[PET-MAD-S 1.6 (machine-learned potential)] Zn5Au(010) surface (P21/m), d_slab = 12.0 Å (remark: doubtful): surface energy = 0.92 J/m²
[r2SCAN] rhombohedral graphite (carbon) (R-3m), substitutional Li dopant, substitution level 1/50: net spin moment of the cell = 3 μB, largest spin moment on one atom = 0.379 μB
[r2SCAN-L] In2Ag4B2PSe7 (P1), far configuration: computed widest gap near the Fermi level = 0.766 eV, computed gap between filled and empty levels = 0.000 eV
[PBEsol] Zr4CSb2As (P-3m1), (11-20) surface, 5.4 Å film: work function = 3.97 eV
[HSE06] Zn2AgMg (I-4m2): computed band gap = 0.00 eV
[PBEsol] Ti2TaNbCo12 (P4/mmm), neutral Ti vacancy, 32-atom cell, from the pure elements (remark: doubtful: the cells may be in different spin or electronic states, so their differences needn't come from the stated change): formation energy = 4.55 eV
[rev-vdW-DF2] TiNbWAl5 (P4/mmm), Ga substituting for Al (next to 6 Al, 2 Nb, 2 Ti and 2 W), 1 in 20: density of states within about 0.4 eV of the Fermi level = 0.569 states/eV per atom
[PBEsol] cubic BaSnO3 (Pm-3m), Y substituting for Sn, 1 in 8 (remark: doubtful): net spin moment of the cell = 0.268 μB, largest spin moment on one atom = 0.022 μB
[r2SCAN] HfTeH2 (R3m): lattice constant a = 3.582 Å, lattice constant c = 14.94 Å
[r2SCAN] ordered CdS0.75Te0.25 (Pm): computed widest gap near the Fermi level = 0.810 eV, computed gap between filled and empty levels = 0.810 eV
[PBEsol] PtTi3C2 (P63/mmc), B-on-C substitution, substitution level 1/16: substitution energy = 1.26 eV
[SevenNet-l3i5 (machine-learned potential)] ZnCo3 (P-6m2), neutral Co vacancy (next to 9 Co and 3 Zn), supercell of 36 atoms, under zinc-rich conditions: formation energy = 1.27 eV
[HSE06] K2TeI3Br (Fmm2): shear modulus (Hill average) = 3.75 GPa, Young's modulus (Hill average) = 9.73 GPa, energy of mixing from K2TeI4 and K2TeBr4 in the I4/mmm structure = 5.307 meV/atom, Poisson's ratio (Hill average) = 0.295, longitudinal speed of sound in a polycrystal = 1.901 km/s, transverse speed of sound in a polycrystal = 1.024 km/s
[HSE06] Cu2SnS3 (Fdd2), (010) surface, 5.7 Å film: computed smallest direct gap = 1.257 eV
[HSEsol] ordered HgSe0.5Te0.5(110) surface (I-42d), d_slab = 9.0 Å: computed smallest direct gap = 1.257 eV
[HSE06] Sr2Ca3IrPd (P-1) (remark: doubtful: it includes the strain energy of another functional's geometry): formation energy = -0.35 eV per atom
[r2SCAN] V3Ti(100) surface (P4/nmm), d_slab = 8.9 Å: computed band gap = 0.00 eV
[r2SCAN+SOC] AgAuSc(110) surface (P4/mmm), d_slab = 5.0 Å: work function = 3.91 eV
[r2SCAN+rVV10] Co2P2O7 (cobalt(II) pyrophosphate) (P21/c), (010) surface, d_slab = 9.7 Å (remark: not the ground state): electron affinity = 4.67 eV
[OFR2] Al7Ni3CoRh3 (P1), neutral Ni antisite on the Al site (site 4 of 7), relative to the pure elements, supercell of 28 atoms (remark: doubtful: it includes the strain energy of another functional's geometry): formation energy = 1.48 eV
[PBEsol] TaWCo4 (P63mc), (10-10) surface, 8.1 Å film: density of states within about 0.2 eV of the Fermi level = 1.444 states/eV per atom
[r2SCAN] NbAgCs2Se4 (Fddd), Sn-on-Nb substitution, substitution level 1/4: substitution energy = 3.10 eV
[PET-MAD-S 1.6 (machine-learned potential)] BiAuOS (Cmme), neutral H interstitial, relative to the pure elements, supercell of 32 atoms (remark: doubtful: the cell's symmetry or starting geometry may have kept it from a lower structure): formation energy = 1.15 eV
[TM] SnZnSiO5 (Amm2), neutral Zn antisite on the Sn site, relative to the pure elements, supercell of 48 atoms (remark: doubtful: it includes the strain energy of another functional's geometry): formation energy = 2.77 eV